Calculated properties

When a 6-layer WS₂ slab with the stacking sequence AbA BcB CaC AbA BcB CaC (atomic planes listed from the bottom, A/B/C for anions and a/b/c for cations) is calculated with r²SCAN+rVV10 (remark: not checked against measurements), the atom-averaged electrostatic potential of layer 5 minus that of layer 4 (counting from the bottom) is -55.3 mV, the Δne transferred upwards from layer 4 to layer 5 is 1.69 ×10¹² cm⁻², the atom-averaged electrostatic potential of layer 6 minus that of layer 5 (counting from the bottom) is -60.6 mV and the Δne transferred upwards from layer 5 to layer 6 is 1.70 ×10¹² cm⁻².

We ran r²SCAN+rVV10 on a 5-layer stack of BN in Ab Bc Ca Bc Ab stacking (atomic planes listed from the bottom, A/B/C for anions and a/b/c for cations) (remark: not checked against measurements) and found that its atom-averaged electrostatic potential of layer 5 minus that of layer 4 (counting from the bottom) is -143.3 mV and its Δne transferred upwards from layer 4 to layer 5 is 3.27 ×10¹² cm⁻².

We ran r²SCAN+rVV10 on a 6-layer stack of WSe2 in AbA BcB CaC AbA BcB CaC stacking (sites lettered from the bottom, anions in capitals) (remark: not checked against measurements) and found that its atom-averaged electrostatic potential of layer 5 minus that of layer 4 (counting from the bottom) is -49.4 mV, its Δne transferred upwards from layer 4 to layer 5 is 1.46 ×10¹² cm⁻², its atom-averaged electrostatic potential of layer 6 minus that of layer 5 (counting from the bottom) is -55.1 mV and its Δne transferred upwards from layer 5 to layer 6 is 1.51 ×10¹² cm⁻².

When a 5-layer stack of MoS2 in AbA BcB CaC AbA BcB stacking (sites lettered from the bottom, anions in capitals) is calculated with r²SCAN+rVV10 (remark: not checked against measurements), the atom-averaged electrostatic potential of layer 5 minus that of layer 4 (counting from the bottom) is -62.6 mV and the Δne transferred upwards from layer 4 to layer 5 is 1.79 ×10¹² cm⁻².